Computed values

DFT-PBEsol predicts that V7Mo2 (C2/m, #12) has a bulk modulus of 213 GPa.

DFT (r2SCAN) predicts that BeCu2SiSe4 (Amm2, #38) has a volume of 19.8 Å³ per atom.

hybrid DFT (HSE06) predicts that Zr2Ti3Ge4 (010) (P21/c, #14) (10.3 Å slab) has a calculated band gap of 0.00 eV.

hybrid DFT (HSE06) gives Zr3FeN (110) (Cmcm, #63) (12.5 Å slab) a density of states within about 0.2 eV of the Fermi level of 0.485 states/eV per atom.

DFT-PBEsol predicts that a neutral Li interstitial in Ba2SnTe3 (P-3m1) (24-atom cell) has a calculated widest gap near the Fermi level of 1.314 eV and a calculated gap between filled and empty levels of 0.000 eV.

hybrid DFT (HSE06) gives substitutional Au on the Sn site in fluorite-type PtSn2 (site fraction 1/16) a density of states within about 0.4 eV of the Fermi level of 0.284 states/eV per atom.

PET-OMat-S (machine-learned potential) predicts that NdCo2As2 (101) (I4/mmm, #139) (3.7 Å slab) has a surface energy of 0.99 J/m².

MACE-MPA-0 (machine-learned potential) predicts that a neutral Sc vacancy defect (site 1 of 2) in Sc4GaC2Bi (P-6m2, #187) (32-atom simulation cell, with respect to the elemental phases) has a defect formation energy of 3.83 eV.

DFT-PBEsol predicts that Ba2Ag2AsSb (P-6m2, #187) has a lowest optical phonon at the zone centre (negative if imaginary) of 55.02 cm⁻¹.

DFT (r2SCAN) predicts that MgCdSe2 (Cm, #8) has an energy of formation of -1.11 eV per atom.

r2SCAN+rVV10 gives substitutional In on the Sb site in Pt2SbSe3 (P-3, #147) (site fraction 1/6) a density of states within about 0.4 eV of the Fermi level of 0.358 states/eV per atom.

DFT (LDA) gives substitutional O on the N site (site 2 of 8) in In3GaAl4N8 (P3m1, #156) (site fraction 1/32) (remark: doubtful: it includes the strain energy of another functional's geometry) a substitution energy of -1.68 eV.

rigid-ion Morse (force field) gives Mg2CrFeAl2O8 (Imm2, #44) (remark: not the ground state) a bulk modulus of 206 GPa.

DFT (r2SCAN) predicts that AgIn3As2Se2 (P-4m2, #115) has a lattice constant a of 4.289 Å and a lattice constant c of 12.31 Å.

DFT (r2SCAN) predicts that ScAuSn (10-10) (P63mc, #186) (15.7 Å slab) has a density of states within about 0.2 eV of the Fermi level of 0.342 states/eV per atom.

rev-vdW-DF2 gives Hf substituting for Zr in ZrPdAs (P31m) (1 in 9) a density of states within about 0.4 eV of the Fermi level of 0.591 states/eV per atom.

DFT (LDA) predicts that Cs3Au2Br (110) (P4/mmm, #123) (11.9 Å slab) has a calculated smallest direct gap of 1.942 eV.

M11-L gives K3ScTa2O9 (P-3m1, #164) a density of states within about 0.4 eV of the Fermi level of 0.579 states/eV per atom.

DFT (r2SCAN) predicts that substitutional Mg on the Sc site in NaScP2S6 (Fdd2, #43) (site fraction 1/4) has a net spin moment of the cell of 1 μB and a largest spin moment on one atom of 0.065 μB.

SevenNet-0 (machine-learned potential) predicts that a neutral O vacancy defect (6-fold site) in Sr2AlBiO6 (I4/m, #87) (30-atom simulation cell, with respect to the elemental phases) has a defect formation energy of 2.11 eV.

hybrid DFT (HSE06) gives VNi (110) (P4/mmm, #123) (10.6 Å slab) (remark: doubtful: it includes the strain energy of another functional's geometry) a surface energy of 2.86 J/m².

DFT-PBEsol gives Ba3In2O4S2 (I4/mmm, #139) (remark: without LO-TO splitting) a top optical phonon of 444 cm⁻¹.

BLYP predicts that substitutional Zn on the Ge site in V5B2Ge (Fmmm, #69) (site fraction 1/4) (remark: doubtful: it includes the strain energy of another functional's geometry) has a substitution energy of 1.62 eV.

HISS gives SrFeO6I (P312, #149) (remark: not the ground state) a calculated widest gap near the Fermi level of 4.061 eV, a calculated gap between filled and empty levels of 4.061 eV and a largest spin moment on one atom of 4.242 μB.

HSE06+D3 predicts that In4Se3S (Pm, #6) has a volume of 29.3 Å³ per atom.

DFT (LDA) gives V4ZnC2S (P-6m2, #187) (remark: doubtful: it includes the strain energy of another functional's geometry) an energy of formation of -0.67 eV per atom.

GAM gives substitutional Mo on the Hf site (14-fold site) in Hf6CoP2 (P31m, #157) (site fraction 1/18) a substitution energy of 0.32 eV.

hybrid DFT (HSE06) predicts that Pd4Al (001) (P213, #198) (9.9 Å slab) has a calculated band gap of 0.00 eV.

DFT (r2SCAN) gives SrAgZnSi2 (100) (I-4m2, #119) (6.4 Å slab) a work function of 3.79 eV.

DFT (r2SCAN) predicts that Cs3NaLa2Ru2O12 (P-4m2) has a volume of 15.9 Å³ per atom.

DFT-PBEsol predicts that In6P2As3Sb (110) (P2/m, #10) (3.4 Å slab) (remark: doubtful: the gap is so narrow that the bands may be crossed or inverted) has a calculated band gap of 0.10 eV.

PBE0 predicts that substitutional Ag on the vanadium site in TaVO5 (Pnma, #62) (site fraction 1/4) has a calculated widest gap near the Fermi level of 2.420 eV, a calculated gap between filled and empty levels of 2.420 eV, a net spin moment of the cell of 2 μB and a largest spin moment on one atom of 0.433 μB.